GGA-PBEsol predicts that ordered W₀.₅Mo₀.₅N (Pmm2) (biaxially strained by -3% in the (100) plane) has a V/N of 10 Å3/atom.